a freestanding ZrO$_2$ membrane with (101) faces and 3 cation layers, derived from the polar oIII polymorph (Pca2_1) (polar axis along c, clean surfaces, labeled by the as-cut polarization) was studied in PBEsol on r2SCAN+rVV10 geometries (remark: not checked against measurements; the film left that phase as it relaxed, and what it became depends on the search), where its surface excess energy per unit area relative to the parent crystal, averaged over both sides equals 1.478 J/m², its excess energy over the monoclinic bulk crystal (space group P21/c) equals 1192.9 meV per cation and its vacuum-level shift on going from the negatively to the positively polarised face equals 0.00 eV. a free-standing (011) film of 5 cation layers cut from polar orthorhombic (Pmn21) HfO2 (indexed on a 3.4 × 5.1 × 3.8 Å cell, with 2 H2O taken up on each face per 43 Å² cell, faces named by its polarization as cut) was studied in PBEsol on r2SCAN+rVV10 geometries (remark: not checked against measurements; the film left that phase as it relaxed, and what it became depends on the search), where its surface excess energy per unit area relative to the parent crystal and gaseous H$_2$O at 0 K, averaged over both sides equals -0.148 J/m² and its relative energy (references: bulk monoclinic P21/c and free H$_2$O, 0 K) equals 75.0 meV per cation. Within r2SCAN on r2SCAN+rVV10 geometries, an unsupported 5-cation-layer Hf$_{0.5}$Zr$_{0.5}$O$_2$ (110) slab cleaved from the tetragonal P42/nmc phase (Miller indices referred to a 3.6 × 3.6 × 5.2 Å cell, alternating Hf and Zr planes, clean surface) (remark: not checked against measurements; the film left that phase as it relaxed, and what it became depends on the search) is found to have a surface excess energy per unit area relative to the parent crystal, averaged over both sides of 1.310 J/m², an excess energy over the monoclinic bulk crystal (space group P21/c) of 543.0 meV per cation and an absolute value of the vacuum-level discontinuity across the film of 0.08 eV.